compound & symmetry & theory & γ_(001) for the most stable termination [J/m^2] \\
\hline
Ag2HgGeSe4 & I-42m & r2SCAN & 0.215 \\